First-principles data

ordered ZnS0.25Se0.5Te0.25 (Pmm2) (at 1 GPa) was studied in PBEsol, where its a equals 3.998 Å, its lattice parameter b equals 8.011 Å, its c equals 5.616 Å, its mass density equals 5.346 g/cm^3, its ⟨d_NN⟩ equals 2.395 Å and its shortest center-to-vertex distance in the Se coordination polyhedron equals 2.431 Å. Within r2SCAN, V5Se4 (I4/m) (at 4 GPa) is found to have an a of 9.186 Å, a c of 3.295 Å, a mass density of 6.817 g/cm^3, a ⟨d_NN⟩ of 2.456 Å, a shortest center-to-vertex distance in the Se coordination polyhedron of 2.435 Å and a longest Se–neighbour distance in the first coordination sphere of 2.626 Å. Li2MnCl4 (I-42m) (biaxially strained by +0.8% in the (001) plane) was studied in PBEsol, where its a equals 5.583 Å, its c equals 10.56 Å, its mass density equals 2.125 g/cm^3, its ⟨d_NN⟩ equals 2.340 Å, its shortest center-to-vertex distance in the Li coordination polyhedron equals 2.366 Å and its longest Li–neighbour distance in the first coordination sphere equals 2.366 Å. C6H16ClIN2Zn (C2/c) (at 2 GPa) was studied in r2SCAN+D3(BJ), where its a equals 21.79 Å, its lattice parameter b equals 6.907 Å, its c equals 14.29 Å, its mass density equals 2.271 g/cm^3, its ⟨d_NN⟩ equals 1.247 Å and its shortest center-to-vertex distance in the Zn coordination polyhedron equals 2.063 Å. Within HSE06, Cs3Tl2GaO6 (C2/m) (biaxially strained by -0.75% in the (010) plane) is found to have an a of 5.873 Å, a lattice parameter b of 10.37 Å, a c of 6.892 Å, a mass density of 8.027 g/cm^3, a ⟨d_NN⟩ of 2.334 Å and a shortest center-to-vertex distance in the Cs coordination polyhedron of 2.922 Å. Sc3Pt2Ga (Immm) (biaxially strained by +0.5% in the (010) plane) was studied in r2SCAN, where its a equals 3.571 Å, its lattice parameter b equals 4.299 Å, its c equals 14.75 Å, its mass density equals 8.723 g/cm^3, its ⟨d_NN⟩ equals 2.730 Å and its shortest center-to-vertex distance in the Ga coordination polyhedron equals 2.794 Å. Within HSE06, stannous selenide (I4/m) (biaxially strained by -0.8% in the (001) plane) is found to have an a of 11.77 Å, a c of 3.934 Å, a mass density of 4.822 g/cm^3, a ⟨d_NN⟩ of 2.704 Å, a shortest center-to-vertex distance in the Se coordination polyhedron of 2.704 Å and a longest Se–neighbour distance in the first coordination sphere of 3.244 Å. When unstrained SnSe (orthorhombic distorted rock salt, Pnma) is measured, the density is 6.18 g/cm³ (300 K). Within PBEsol, BaPbZr2O6 (Amm2) is found to have an a of 8.317 Å, a lattice parameter b of 5.881 Å, a c of 5.952 Å, a mass density of 7.106 g/cm^3 and a ⟨d_NN⟩ of 2.161 Å. Within r2SCAN, Zr3VO (Cmcm) (spin-unpolarized) is found to have an a of 3.296 Å, a lattice parameter b of 11.68 Å, a c of 8.823 Å, a mass density of 6.661 g/cm^3 and a ⟨d_NN⟩ of 2.391 Å. Ca6W2N6O (R-3) (at 6 GPa) was studied in r2SCAN, where its a equals 7.255 Å, its c equals 15.13 Å, its mass density equals 5.115 g/cm^3, its ⟨d_NN⟩ equals 2.088 Å, its shortest center-to-vertex distance in the W coordination polyhedron equals 1.843 Å and its longest W–neighbour distance in the first coordination sphere equals 1.843 Å. Within rev-vdW-DF2, AsI2 (P-1) (remark: doubtful) is found to have an a of 4.427 Å. Within HSE06, Pb5Mg2Se2Te5 (R3m) (+1% biaxial strain in the (0001) plane) is found to have an a of 4.449 Å, a c of 75.47 Å, a mass density of 7.241 g/cm^3, a ⟨d_NN⟩ of 3.084 Å, a shortest center-to-vertex distance in the Se coordination polyhedron of 2.898 Å and a longest Se–neighbour distance in the first coordination sphere of 3.144 Å. Ga2BNP2 (Cm) was studied in r2SCAN, where its a equals 11.24 Å, its lattice parameter b equals 3.408 Å, its c equals 4.889 Å, its mass density equals 4.417 g/cm^3, its ⟨d_NN⟩ equals 1.866 Å and its lattice parameter β (conventional cell) equals 114.8 deg. VTi5C6 (C2/m) was studied in r2SCAN, where its a equals 5.263 Å, its lattice parameter b equals 9.122 Å, its c equals 5.266 Å, its mass density equals 5.048 g/cm^3, its ⟨d_NN⟩ equals 2.132 Å and its lattice parameter β (conventional cell) equals 109.5 deg. AuSn5Sb4 (I4/mmm) was studied in r2SCAN, where its a equals 4.286 Å, its c equals 30.17 Å, its mass density equals 7.654 g/cm^3 and its ⟨d_NN⟩ equals 2.960 Å. ordered ZrTa0.5Nb0.5Ge (Immm) (biaxially strained by -2.4% in the (001) plane) was studied in r2SCAN, where its a equals 3.754 Å, its lattice parameter b equals 3.799 Å, its c equals 15.12 Å, its mass density equals 9.264 g/cm^3, its ⟨d_NN⟩ equals 2.727 Å and its shortest center-to-vertex distance in the Zr coordination polyhedron equals 2.756 Å.